MgO, Ni migration by the interstitial mechanism, rock-salt, charge 0
functional: CCSD(T) embedded in RPA+
remark: this method missed its lab check
ΔEm for three-dimensional migration: 0.48 eV

HfO2, Zr migration by the interstitial mechanism, monoclinic, charge +2
functional: RPA+ on HSE06's orbitals
remark: this method missed its lab check
migration barrier along [1 0 1]: 2.56 eV

corundum Al2O3, diffusion of interstitial tin, neutral
functional: RPA+ on r²SCAN's orbitals
remark: In r2SCAN a form with the displaced host atom further from the guest, or the host further rearranged, lies up to 0.4 eV below the lowest compact form; this method missed its lab check
ΔEm for three-dimensional migration: 2.12 eV

3C-SiC, diffusion of interstitial nitrogen, neutral, unpaired electrons: 1
functional: RPA+ on HSE06's orbitals
remark: HSE06's own value at that k-point differs by 0.56 eV from that with the cell's usual sampling, so the defect's levels disperse or its state differs; The program warned of lost_moment; this method missed its lab check
ΔEm for three-dimensional migration: 2.06 eV